Computed values

Compound	Case	Functional	Remark	Result
H interstitial near the amorphous HfO2/amorphous SiO2 interface	0.8 Å from interface 1 in a-HfO2, bonded to 1 O for q = +1 and to 2 Hf for q = -1	TASK	one site in one model; a metastable level in HSE06; the H stays a proton, with its electrons on the stack's own atoms; the same calculation in HSE06 missed its lab check	ε(+1/0) − E_VBM, a-HfO2 4.91 eV; ε(0/-1) − E_VBM, a-HfO2 1.51 eV
an O vacancy near the interface of amorphous HfO2 on amorphous Al2O3	0.1 Å into the amorphous Al2O3 from interface 1, at a site bonded to 1 Al + 2 Hf	hybrid DFT (HSE06)	one site in one model; a metastable level; a nearby site is lower; a lower state of another sort isn't counted; this method missed its lab check	ε(+1/0) − E_VBM, a-HfO2 3.93 eV; CTL (+1/0) depth below the a-HfO2 CBM 1.63 eV; ε(+1/0) − E_VBM, a-Al2O3 4.07 eV; CTL (+1/0) depth below the a-Al2O3 CBM 1.36 eV